First-principles data

Al2 Cu2 Pt1 (P3m1) by DFT (LDA) => energy of formation -0.45 eV/atom
Mo1 Pd3 (I4/mmm) by DFT (r2SCAN) => energy of formation -0.04 eV/atom
K1 S1 Tl1 (P3m1) by DFT (LDA) => energy of formation -0.78 eV/atom
Al3 Au4 Sn1 (Im-3m) by OFR2 (remark: doubtful: it includes the strain energy of another functional's geometry) => energy of formation -0.05 eV/atom
As4 Mg1 Na2 Rb2 Zn3 (Fmm2) by rev-vdW-DF2 (remark: doubtful: it includes the strain energy of another functional's geometry) => energy of formation -0.44 eV/atom
La1 Lu1 Nb2 O8 (Cm) by DFT (r2SCAN) => energy of formation -3.34 eV/atom
SrGeN2 (I-42d) by DFT (r2SCAN) => energy of formation -0.71 eV/atom
Co4 Sn1 Y1 (Cmmm) by PET-OMat-S (machine-learned potential) => energy of formation -0.15 eV/atom
Cu7Co (Fm-3m) by DFT (r2SCAN) (remark: not the ground state) => energy of formation 0.06 eV/atom
Hf1 N2 Ti1 (Pmma) by r²SCAN+SOC => energy of formation -1.81 eV/atom
Ge1 P1 Sr1 Zn2 (I4mm) by DFT-PBEsol => energy of formation -0.44 eV/atom
Li2ZrO3 (Cmmm) by DFT-PBEsol => energy of formation -2.82 eV/atom; vs expt.: Li2ZrO3 (C2/c): formation enthalpy = -1760.2 kJ/mol (298.15 K)
Ba2Ge (Fm-3m) by PET-OMAD-S (machine-learned potential) => energy of formation -0.48 eV/atom
Cu1 La1 N1 (P4_2/mmc) by MACE-MPA-0 (machine-learned potential) => energy of formation -0.71 eV/atom
As1 Ni4 P1 Si2 Y2 (Amm2) by DFT-PBEsol => energy of formation -0.99 eV/atom
NbAuLi (Cmme) by SevenNet-0 (machine-learned potential) (remark: doubtful: it relaxed to a cell whose proportions differ from the given one's by over 8%) => energy of formation -0.32 eV/atom
Na3SeF (Pm-3m) by RPA@r²SCAN => energy of formation -1.95 eV/atom
Al1 Ga1 Te3 (Cmc2_1) by r²SCAN+D3(BJ) => energy of formation -0.42 eV/atom
Li2 Na1 Se9 (Imm2) by PBEsol+D3(BJ) (remark: doubtful: it includes the strain energy of another functional's geometry) => energy of formation -0.34 eV/atom
rock-salt GeSe (Fm-3m) by SG4 => energy of formation -0.26 eV/atom; vs expt.: GeSe (Pnma): formation enthalpy = -50.3 kJ/mol (298.15 K)
Ca1 Cs2 Te2 (Ibam) by DFT (LDA) (remark: doubtful: it includes the strain energy of another functional's geometry) => energy of formation -1.25 eV/atom
Cu1 Se2 V1 (P6_3mc) by DFT-PBEsol => energy of formation -0.48 eV/atom
Al1 Hg1 Se1 Te3 Tl1 (P1) by hybrid DFT (HSE06) => energy of formation -0.40 eV/atom
As5 In6 Sb1 (P-4m2) by DFT (LDA) => energy of formation -0.18 eV/atom
Pt2 S3 Se3 V1 (P3m1) by r²SCAN+rVV10 => energy of formation -0.60 eV/atom
Ca3 In1 O1 (Pm-3m) by BEEF-vdW => energy of formation -1.43 eV/atom
Pt2AgAu5 (I4/mmm) by LAK (remark: doubtful: it includes the strain energy of another functional's geometry) => energy of formation 0.04 eV/atom
Al5 As1 Bi2 Sb2 (R3m) by PET-OMAD-S (machine-learned potential) => energy of formation -0.05 eV/atom
Ge4 Hf1 N8 Si1 (R3m) by PET-OMat-S (machine-learned potential) => energy of formation -0.31 eV/atom
GaAlAs2 (P21/m) by DFT (LDA) => energy of formation -0.19 eV/atom
Bi1 Se4 Tl3 (I4/mmm) by r²SCAN+SOC => energy of formation -0.31 eV/atom
As1 Au1 Rb2 (Cmcm) by hybrid DFT (HSE06) => energy of formation -0.53 eV/atom